Computed values

We ran r2SCAN on the (130) facet of intermetallic Fe5Co [Cmmm] (terminated by half a plane of Fe2Co, with 3 Fe beneath) and found that its Fe surface-atom displacement along the outward normal, referenced to the slab center is -0.03 Å and its Co surface-atom displacement along the outward normal, referenced to the slab center is -0.12 Å. When the (101) facet of CaBe2Ge2-type YIr2Si2 (terminated by half a plane of Y, with IrSi beneath) is calculated with r2SCAN, the Y surface-atom displacement along the outward normal, referenced to the slab center is -0.32 Å. When the (110) surface of quaternary Heusler CrFeCoGa [F-43m] (ending in CrFeCoGa over CrFeCoGa) is calculated with r2SCAN, the Fe surface-atom displacement along the outward normal, referenced to the slab center is 0.00 Å, the Co surface-atom displacement along the outward normal, referenced to the slab center is 0.00 Å, the Cr surface-atom displacement along the outward normal, referenced to the slab center is -0.01 Å and the Ga surface-atom displacement along the outward normal, referenced to the slab center is 0.09 Å. When the (001) facet of BS2 [P2_1/c] (BS2-terminated, with BS2 beneath) is calculated with r2SCAN+rVV10, the S surface-atom displacement along the outward normal, referenced to the slab center is 0.04 Å and the B surface-atom displacement along the outward normal, referenced to the slab center is 0.04 Å.